DFT results

Within hybrid DFT (HSE06), CrPtF<sub>6</sub> in P-1, No. 2 (in the CuPtF<sub>6</sub> lattice) is found to have a direction-averaged hole mass m<sub>h</sub> (harmonic mean) of 1.883 m0 and a largest local magnetic moment (spin contribution) of 2.510 μB.
Within DFT (LDA), Al<sub>3</sub>GaGe<sub>4</sub>Se<sub>4</sub> in R-3m, No. 166 is found to have a direction-averaged hole mass m<sub>h</sub> (harmonic mean) of 0.201 m0 and a ΔE relative to the Pm configuration of -0.694 meV per atom.
Within HSE06+D3(BJ), C<sub>13</sub>H<sub>10</sub>N<sub>4</sub>O<sub>5</sub> in C2, No. 5 (at a pressure of 2 GPa) (remark: doubtful) is found to have a direction-averaged hole mass m<sub>h</sub> (harmonic mean) of 2.474 m0.
Within DFT (LDA), Ge6SSeTe4 in P-3m1, #164 (remark: doubtful) is found to have a direction-averaged hole mass m<sub>h</sub> (harmonic mean) of 0.029 m0.
Within rVV10, C<sub>2</sub>N<sub>2</sub>S<sub>2</sub>Se in Pnma, No. 62 (at a pressure of 0.5 GPa) is found to have a direction-averaged hole mass m<sub>h</sub> (harmonic mean) of 2.103 m0.
Within DFT-PBEsol, Al4InGaP4As2 in Cm (+4.5% uniaxial strain along [001], other dimensions held) is found to have a direction-averaged hole mass m<sub>h</sub> (harmonic mean) of 0.220 m0, an E<sub>strained</sub> − E<sub>unstrained</sub> of 18.37 meV per atom and a tension-positive uniaxial stress of 5.837 GPa.
Cs<sub>2</sub>Ag<sub>2</sub>HfS<sub>4</sub> in C222, No. 21 was studied in DFT (LDA), where its direction-averaged hole mass m<sub>h</sub> (harmonic mean) equals 0.876 m0.
Within DFT (r2SCAN), C2H6N4Se2 in P21/c (+1.5% biaxial strain in the (001) plane, other dimensions held) is found to have a direction-averaged hole mass m<sub>h</sub> (harmonic mean) of 1.427 m0.
Na<sub>2</sub>ZnSiTe<sub>4</sub> in I-4, No. 82 was studied in DFT (r2SCAN), where its direction-averaged hole mass m<sub>h</sub> (harmonic mean) equals 0.451 m0.
Within r²SCAN+D3(BJ), C8H10N14O4 in P-1 (-2% biaxial strain in the (001) plane) is found to have a direction-averaged hole mass m<sub>h</sub> (harmonic mean) of 1.660 m0, an E<sub>strained</sub> − E<sub>unstrained</sub> of 0.840 meV per atom and a mean in-plane stress σ<sub>∥</sub> (positive = tensile) of -0.732 GPa.
Within DFT (r2SCAN), Cs<sub>2</sub>BaGe<sub>2</sub>Te<sub>4</sub> in C2/m, No. 12 is found to have a direction-averaged hole mass m<sub>h</sub> (harmonic mean) of 0.602 m0.
Within vdW-DF-cx, Al<sub>5</sub>AgSeS<sub>7</sub> in R3m, No. 160 is found to have a direction-averaged hole mass m<sub>h</sub> (harmonic mean) of 0.952 m0.